Within DFT (r2SCAN), monoclinic In₂Ti₃S₈ in C2/m, #12 is found to have a G of 27.2 GPa, a tensile modulus of 72.2 GPa, a Poisson's ratio ν of 0.32, a crystallographic density Dx of 3.77 g cm⁻³, a bulk modulus of 68.2 GPa and an elastic anisotropy (universal index) of 0.93.

tetragonal Ba₃Sb₂O₇ in I4/mmm, #139 was studied in hybrid DFT (HSE06), where its calculated energy gap equals 0.0 eV.

Recoil-free γ-ray resonance absorption by neptunium-237 in rhombohedral Rb₂LiNp₃O₁₂ in R-3m, #166 was studied in DFT (r2SCAN), where its chemical isomer shift of neptunium with respect to NpAl₂ equals -80 mm/s, its nuclear quadrupole coupling constant of neptunium equals 230.81 mm/s, its main component Vzz of the EFG tensor at Np equals 118 ×10²¹ V/m² and its η of the EFG at Np equals 0.19.

Within DFT (r2SCAN), tetragonal YMg₈Zn₄ in I4/mmm, #139 is found to have an Im ε_inter at ħω = 0.5 eV of 107, an Im ε_inter at ħω = 0.75 eV of 66, an Im ε_inter at ħω = 1 eV of 51, an Im ε_inter at ħω = 1.25 eV of 55, an Im ε_inter at ħω = 1.5 eV of 43 and an Im ε_inter at ħω = 2 eV of 27.